DFT results

Task: estimate the DFT (r2SCAN) result for aluminate sodalite Cd₄Al₆O₁₂S.
Answer: Fröhlich polaron constant α of conduction electrons 1.90, electron polaron binding energy 103 meV, polaron-renormalized electron effective mass 0.57 m_0, hole Fröhlich parameter αh 10.3 and mean longitudinal optical phonon energy 53 meV

Task: estimate the HSE06 with spin–orbit coupling result for positive charge carriers (holes) in cubic CaPd₃Ti₄O₁₂ (Im-3) (remark: The holes are so heavy that they may hop rather than move in bands, which the calculation assumes).
Answer: thermoelectric power at 900 K and a carrier density of 1e+18 cm⁻³ 856 μV K⁻¹, thermoelectric power at 900 K and a carrier density of 1e+19 cm⁻³ 658 μV K⁻¹, thermoelectric power at 900 K and a carrier density of 1e+20 cm⁻³ 459 μV K⁻¹ and thermoelectric power at 900 K and a carrier density of 1e+21 cm⁻³ 261 μV K⁻¹